Computed values

Crystal & Space group & Case & Functional & Result \\
\hline
Mg8IrBi2 & C2/m & 193Ir Mössbauer spectrum & r2SCAN & quadrupole splitting (Ir) 0.35 mm/s; field gradient Vzz (Ir) 2.28 ×10²¹ V/m²; field gradient's asymmetry (Ir) 0.10 \\
CaAu₂Br₈ & I422 & Mössbauer hyperfine parameters of 197Au & r2SCAN+rVV10 & quadrupole splitting (Au) -0.10 mm/s; field gradient Vzz (Au) -0.90 ×10²¹ V/m²; field gradient's asymmetry (Au) 0.43 \\
Ca₅Ir₂Bi & I4/mcm & Mössbauer hyperfine parameters of 193Ir & r2SCAN & quadrupole splitting (Ir) 1.03 mm/s; field gradient Vzz (Ir) 6.18 ×10²¹ V/m²; field gradient's asymmetry (Ir) 0.73 \\
SrIr₂Ga₃ & Cmcm & Mössbauer hyperfine parameters of 193Ir & r2SCAN & quadrupole splitting (Ir) -3.34 mm/s; field gradient Vzz (Ir) -21.6 ×10²¹ V/m²; field gradient's asymmetry (Ir) 0.13 \\
MnIrSi & P-62m & 193Ir Mössbauer spectrum & r2SCAN & quadrupole splitting (Ir) 1.51 mm/s; field gradient Vzz (Ir) 9.21 ×10²¹ V/m²; field gradient's asymmetry (Ir) 0.62 \\
Sr₃Au₂Zn₄ & C2/m & Mössbauer hyperfine parameters of 197Au & r2SCAN & quadrupole splitting (Au) 2.87 mm/s; field gradient Vzz (Au) 26.9 ×10²¹ V/m²; field gradient's asymmetry (Au) 0.17 \\
MoNi₂Ir & I4̄m2 & Mössbauer hyperfine parameters of 193Ir & r2SCAN & quadrupole splitting (Ir) -0.71 mm/s; field gradient Vzz (Ir) -4.63 ×10²¹ V/m²; field gradient's asymmetry (Ir) 0.00 \\
Pd₃AuBi₂Sb₆ & R3̄ & Mössbauer hyperfine parameters of 197Au & r2SCAN & quadrupole splitting (Au) -0.14 mm/s \\